First-principles data

TiAl2/H-terminated diamond(110) stack
functional: r²SCAN with HSE06 band edges
remark: this method failed its lab check
electron barrier: 4.91 eV
hole barrier: 0.38 eV

monolayer phosphorene on Pt3Sn(111)
functional: r²SCAN+rVV10 with HSE06 band edges
remark: the sheet didn't stay whole; this method failed a lab check: a barrier's change between two contacts, against spectra
electron barrier: 0.46 eV
hole barrier: 1.058 eV

Fm-3m Ir(110)/Cmce P(010) stack
functional: r²SCAN+rVV10 with HSE06 band edges
remark: this method failed a lab check: a barrier's change between two metals on one substrate
electron barrier: 0.13 eV
hole barrier: 0.27 eV

NbSi2/AlGaAs2(110) stack
functional: r²SCAN with HSE06 band edges
remark: this method failed a lab check: a barrier's change between two contacts on one III–V crystal; this method failed a lab check: a barrier's change between two nitrides or other such compounds on Si or Ge
electron barrier: 0.91 eV
hole barrier: 0.83 eV

WN/β-Ga2O3(001) stack
functional: r²SCAN with HSE06 band edges
remark: this method failed its lab check
electron barrier: 0.57 eV
hole barrier: 3.62 eV

Cr(110) coating on CaF2(111)
functional: r²SCAN+rVV10 with HSE06 band edges
electron barrier: 2.83 eV

P-3m1 Ti2O(10-10)/P42/mmc PtS(110) stack
functional: r²SCAN+rVV10 with HSE06 band edges
remark: this method failed a lab check: a barrier's change between two metals on one substrate
electron barrier: 0.39 eV
hole barrier: 1.18 eV

ScPd2Ga/CdS(0001) stack
functional: r²SCAN with HSE06 band edges
remark: this method failed its lab check
electron barrier: 0.22 eV
hole barrier: 1.94 eV

amorphous Ga0.9Y0.1O0.91N0.39 on monolayer WSe2
functional: r²SCAN with hybrid band edges
remark: a learned potential made the glass; this method failed its lab check
electron barrier: -0.266 eV
hole barrier: 2.03 eV

I-4 Ni3P(100)/C2/c Li3TaO4(001) stack
functional: r²SCAN+rVV10 with HSE06 band edges
remark: this method failed a lab check: a barrier's change between two metals on one substrate
electron barrier: 2.38 eV
hole barrier: 3.78 eV

Al/AlSb(110) stack
functional: r²SCAN with HSE06 band edges
remark: this method failed a lab check: a barrier's change between two contacts on one III–V crystal; this method failed a lab check: a barrier's change between two nitrides or other such compounds on Si or Ge
electron barrier: 0.90 eV
hole barrier: 0.68 eV

monolayer h-BN on Ag(100)
functional: r²SCAN+rVV10 with HSE06 band edges
electron barrier: 2.436 eV
hole barrier: 3.185 eV

InBi/Si(110) stack
functional: r²SCAN with HSE06 band edges
remark: this method failed its lab check
electron barrier: 0.70 eV
hole barrier: 0.41 eV

Pd(111) coating on AlN(11−20)
functional: r²SCAN+rVV10 with HSE06 band edges
electron barrier: 3.44 eV

a-Ga0.8Hf0.2O1.6/4H-SiC insulator-semiconductor interface
functional: r²SCAN with hybrid band edges
remark: a learned potential made the glass; this method failed a lab check: barrier for electrons
electron barrier: -0.437 eV

Fm-3m NbN(100)/F-43m GaN(100) stack
functional: r²SCAN+rVV10 with HSE06 band edges
remark: this method failed a lab check: a barrier's change between two metals on one substrate
electron barrier: 1.30 eV
hole barrier: 1.71 eV

Pnma NiGe(001)/R-3c Al2O3(01-12) stack
functional: r²SCAN+rVV10 with HSE06 band edges
remark: this method failed a lab check: a barrier's change between two metals on one substrate
electron barrier: 3.72 eV
hole barrier: 4.47 eV

Im-3m Ta(110)/Fd-3m Si(110) stack
functional: r²SCAN+rVV10 with HSE06 band edges
remark: this method failed a lab check: a barrier's change between two metals on one substrate
electron barrier: 0.56 eV
hole barrier: 0.55 eV
measured: Ta on Si: Schottky barrier for electrons = 0.59 eV (n-type, approximate typical value, thin silicide layer forms at interface)

I4/mmm TiGa3(112)/F-43m SiC(110) stack
functional: r²SCAN+rVV10 with HSE06 band edges
remark: this method failed a lab check: a barrier's change between two metals on one substrate
electron barrier: 0.65 eV
hole barrier: 1.57 eV

TiAl on ZnS(110)
functional: r²SCAN with HSE06 band edges
remark: this method failed a lab check: a barrier's change between two contacts on one III–V crystal; this method failed a lab check: a barrier's change between two nitrides or other such compounds on Si or Ge
electron barrier: 0.72 eV
hole barrier: 2.63 eV

R32 Ni3Se2(10-11)/Imma Zn2SnO4(001) [spinel (100)] stack
functional: r²SCAN+rVV10 with HSE06 band edges
remark: this method failed a lab check: a barrier's change between two metals on one substrate
electron barrier: 0.49 eV
hole barrier: 2.32 eV

Gd3Si5/Si(110) stack, with interfacial Au
functional: r²SCAN with HSE06 band edges
remark: this method failed its lab check; 4f levels left out
electron barrier: 0.52 eV
hole barrier: 0.60 eV

Hf2Si/Ge(110) stack
functional: r²SCAN with HSE06 band edges
electron barrier: 0.48 eV
hole barrier: 0.18 eV

amorphous B0.9P0.1O1.6 on Ge7Sn
functional: r²SCAN with hybrid band edges
remark: a learned potential made the glass; this method failed its lab check
electron barrier: 4.741 eV
hole barrier: 5.752 eV